First-principles data

1. surface-fluorinated monoclinic HfO₂(001) bearing 7.6 bridging fluorine atoms per square nanometer, O atom (bonded to O and 2 Hf of the surface) of adsorbed atomic O, surface coverage 0.95 nm⁻²: r2SCAN on r2SCAN+rVV10 geometries (remark: one of several forms of this termination; the surface is metastable, as it has a lower form) net Bader charge of the oxygen atom in the ground state -0.63 e
2. hydroxylated (1̄11) facet of m-ZrO₂ bearing 2.3 terminal and 2.3 bridging OH groups plus 2.3 adsorbed H₂O per nm², surface O atom (bonded to H and Zr, and to Zn of the adsorbate; 0.3 Å below the adsorbate-free surface's top heavy atom) beside the adsorbed product of the step O-H* + ZnEt2 → O-ZnEt* + C2H6, surface coverage 0.75 nm⁻²: r2SCAN on r2SCAN+rVV10 geometries (remark: the product may have lower forms) net Bader charge of the oxygen atom in the ground state -1.29 e, net Bader charge of the core-ionized oxygen atom, core-hole charge included -0.84 e
3. monoclinic Ga₂O₃, complex formed by a H interstitial defect and Hf incorporated on the Ga sublattice, charge 0, on the Ga site with 6 O at 1.94 to 2.07 Å, atom: O with 2 Ga at 1.86 to 1.87 Å and 1 Hf at 2.05 Å, 2.1 Å from the defect: r2SCAN net Bader charge on O in the ground state -1.31 e, Δq_Bader(O) relative to the pristine bulk -0.01 e
4. bare Pd(111) slab, O atom (in C5MoO5; bonded to C; O-C 1.16 Å; one of 3 alike) of reacted Mo(CO)6 (split into C5MoO5 (on Pd) and CO (on Pd)), surface coverage 0.95 nm⁻²: r2SCAN on r2SCAN+rVV10 geometries (remark: other products may be lower) net Bader charge of the oxygen atom in the ground state -1.12 e, net Bader charge of the core-ionized oxygen atom, core-hole charge included -0.73 e, core-hole-induced increase in the adsorbate's Bader electron count (overestimates CT) 0.84, range (max − min) of O 1s shifts over like atoms in the initial-state approximation 0.34 eV